At the PW91 level, zincite (ZnO) (+2% strain applied along the [1-100] axis) shows a calculated minimum direct energy gap of 0.908 eV. In the lab, unstrained ZnO (P63mc) shows a band gap of 3.4 eV (298 K).